DFT results

formula, space group, case, method, remark, result
wurtzite AlN, P63mc, "Ge on Al's site next to Zr on Al's site, charge +1, spin 1/2, about Cs symmetry, nucleus: Al with 4 N at 1.87 to 1.93 Å, 3.0 Å from the atom with the most spin", HSE06, this charge is never the stable one, aluminum-27 nuclear quadrupole coupling eQV_zz/h -3.54 MHz; asymmetry parameter of the electric-field-gradient (EFG) tensor 0.42; integrated spin magnetization in the atom's Voronoi volume 0.010 electrons; atomic s spin population ρs (PAW sphere) 0.002 electrons; atomic d spin population ρd (PAW sphere) 0.004 electrons
theta-Al2O3, C2/m, "Ga on the Al site paired with Mg on the Al site, charge 0, spin 1/2, on the Al site with 4 O at a mean 1.77 Å and the Al site with 6 O at a mean 1.93 Å, about C1 symmetry, nucleus: Al with 4 O at 1.73 to 1.82 Å, 1.82 Å from the atom with the most spin", HSE06, "HSE06, which gave the structure, may spread the hole too far", aluminum-27 nuclear quadrupole coupling eQV_zz/h 10.1 MHz; asymmetry parameter of the electric-field-gradient (EFG) tensor 0.38; integrated spin magnetization in the atom's Voronoi volume -0.004 electrons; atomic s spin population ρs (PAW sphere) -0.003 electrons; site-projected net spin of p character (PAW sphere) -0.005 electrons; atomic d spin population ρd (PAW sphere) 0.001 electrons